DFT results

Calculations on Te on Ge's site at the extrinsic stacking fault on (111) in Ge [Fd-3m] (charge 0) with r²SCAN (remark: not checked against measurements; the reference site may not be converged; a lower structure may be missing) yield a segregation energy at the site closest to the fault plane (negative = bound) of -0.252 eV, a segregation energy at the lowest-energy site near the fault (negative = bound) of -0.253 eV and a Δγ per 1% of sites (dilute random solution estimate) of -17.0 mJ/m².

With PBEsol, we obtain for YAl in amorphous form (generated by melt quenching) (remark: even the perfect host changes shape in PBEsol, so it may not keep this structure; a learned potential made the glass) a typical nearest-neighbour Al–Al separation of 2.67 Å, a typical separation between each Al atom and its closest Y atom of 2.97 Å and a typical nearest-neighbour Y–Y separation of 3.37 Å.

With HISS, we obtain for an N dangling bond (backed by two Al and one Ga) near the interface of SiO2 on the polar faces of Al0.25Ga0.75N (0.8 Å into the Al0.25Ga0.75N from interface 2, the N face, (000-1), of Al0.25Ga0.75N against SiO2, total charge 0, reaction: N• + H2 → N-H + H) (remark: one path at one site in one model; not checked against measurements) an E_a (forward) of 0.16 eV, a back-reaction barrier, E_b,rev of 0.74 eV and an energy change of the reaction (products minus reactants) of -0.58 eV.

With harmonic transition-state theory on rev-vdW-DF2, we obtain for SiN(C(CH3)(NCH3))(CH3)* → Me-amd* + Si* on Ru(10-15) (Me-amd: N,N'-dimethylacetamidinate) (remark: this method missed its lab check on barriers) a log10(k_1/s⁻¹), forward step, T = 200 °C of 8.2, a log10(k_1/s⁻¹), forward step, T = 300 °C of 9.0, a log10(k_1/s⁻¹), forward step, T = 400 °C of 9.5 and a log10 of the reverse rate coefficient in s⁻¹ per surface site at 300 °C, for unit coverages of the reacting species of 4.4.

With rev-vdW-DF2 on r²SCAN+rVV10 geometries, we obtain for a single Au atom on free-standing graphene with a divacancy, 4 rim atoms replaced by N and O in turn (remark: the same calculation in r2SCAN+rVV10 missed its lab check) an adsorption energy at the most stable site, relative to the isolated atom (positive = bound) of 0.80 eV, an energy at the top of the pass-through barrier, relative to the atom far from the sheet of 0.20 eV, an energy at the most stable site relative to an adatom on the pristine sheet of -0.43 eV and an energy of the penetration transition state referenced to the adatom on the pristine sheet of 0.58 eV.

With HSE06 on r²SCAN geometries, we obtain for a Zn atom (bonded to 4 O; 2.80 Å from the defect) at interstitial H (charge +1; as a hydroxyl; nearest metals Zn at 2.4 Å, Zn at 2.5 Å, Ga at 2.6 Å, In at 2.7 Å and In at 2.8 Å) in a-InGaZnO (In:Ga:Zn = 4:2:3) (remark: such values missed their lab check; a learned potential made the glass) a nuclear quadrupole coupling constant C_Q of ⁶⁷Zn of 13.7 MHz.

Calculations on the gas-phase dissociative electron attachment e⁻ + RhH(chd) → RhH⁻ + chd (chd: 1,3-cyclohexadiene) with r²SCAN-D4//ωB97X-D3(BJ) (remark: not checked against measurements) yield a thermochemical onset at 0 K of 1.43 eV.

Calculations on a Ga atom (bonded to 6 O at 1.91 to 2.23 Å; 3.9 Å into the β-Ga2O3 from the interface) in a stack of amorphous SiO2 film on a β-Ga2O3(001) substrate with PBEsol ΔSCF on HSE06 geometries (remark: atoms' shifts narrowly missed their lab check; one small model of the interface) yield a Ga 2p XPS chemical shift from the mean line in the interior of the β-Ga2O3 layer of -0.06 eV, an initial-state part of the Ga 2p shift (relative to the mean line inside the β-Ga2O3) of -0.18 eV and a final-state (screening) part of the Ga 2p shift (relative to the mean line inside the β-Ga2O3) of 0.12 eV.

Calculations on La on Zn's site in ZnInGaO4 [R3m] (ordered model, charge +1, no free-carrier scattering, 1e20 defects/cm³, 300 K, relaxation-time approximation) with r²SCAN + T-matrix and Boltzmann transport (remark: this method missed its lab check on dopants that give free carriers; the defect's scattering is probably a little low; the real, disordered material conducts heat much less well) yield a cut-off frequency below which phonon modes account for 50% of the lattice heat conduction of 1.8 THz and a phonon MFP at 50% thermal conductivity accumulation of 67 nm.

With r²SCAN, we obtain for an H that isn't a hydroxyl's at an O vacancy holding one H (charge 0; with one electron trapped on metals) in amorphous gallium-zinc oxide (5:1 Ga:Zn) (remark: not checked against measurements; a learned potential made the glass; such forms are almost never the stable ones; some sites may ionize in a larger cell; some sites aren't minima in HSE06) an isotropic ¹H hyperfine coupling (mean over the 3 sites where it's bonded to 1 Ga and 1 Zn) of 99 MHz.

With HSE06 on r²SCAN geometries, we obtain for a Ga atom (bonded to 4 O; to 5 O without the defect; 3.27 Å from the defect) at an O vacancy holding two H (charge 0; as two H on metals; the missing O was bonded to 1 In and 2 Ga; nearest metals Ga at 1.9 Å, In at 2.4 Å, In at 3.1 Å, Ga at 3.3 Å and Ga at 3.4 Å) in amorphous indium-gallium oxide (1:2 In:Ga) (remark: such values missed their lab check; a learned potential made the glass; includes a lasting rearrangement of the glass) a C_Q (e²qQ/h) of ⁷¹Ga of 14.8 MHz.

Calculations on Cu(hfac)2 adsorbed on Al-terminated θ-CuAl2(001) precovered with 1.1 hfac per nm² (1.83 nm² cell, hfac: hexafluoroacetylacetonate) with rev-vdW-DF2 (remark: the surface itself rearranges; the layer rearranges into a higher form than its reference, and a lower one may exist) yield an adsorption-induced work function shift Δφ of 0.35 eV and a highest harmonic vibrational frequency of the adsorbate of 3122 cm-1.

Calculations on the intermediate in the aqueous cleavage of the Si-F bond of Si(SiH3)3-F (a cluster model of silicon after a halogen's etch) by water (6 further explicit waters, in pure water, associative path; at this point: adduct) with B3LYP-D4/C-PCM yield an interatomic distance r(Si-F) for the bond to the departing group of 1.723 Å, a Si–O distance to the incoming group of 2.425 Å and a ∠(new bond, bond to LG) of 178 °.

Calculations on the vacancy–F complex (VO–FO) in monoclinic hafnium(IV) oxide (on O bonded to 3 Hf at 2.08 Å on average and O bonded to 3 Hf at 2.08 Å on average, magnetization 0 μB per cell at charge +3 and 1 μB per cell at charge +2) with r²SCAN (remark: the pair isn't bound at some charges; this method missed its lab check) yield a charge-state transition level (3+/2+) referenced to the VBM of 2.70 eV and a charge-state transition level (3+/2+) under the CBM of 1.88 eV.

Calculations on [Ni(C2H3O2)(H2O)5]⁺(aq) + C2H3O2⁻(aq) ⇌ [Ni(C2H3O2)2(H2O)3](aq) + 2 H2O (ligand, in any protonation state: acetate) with PBE0-D3(BJ)/SMD//B3LYP-D4 with 12 explicit outer waters (remark: the same calculation in ωB97M-V/SMD missed its lab check; the method's mean absolute error on like measurements is 2.2 log units) yield a common logarithm of the equilibrium binding constant at 25 °C of 0.7.

Calculations on Cl on Se's site in free-standing monolayer 2H-WSe2 with rev-vdW-DF2 yield a thermodynamically stable charge state with the Fermi level at mid-gap of 1 e.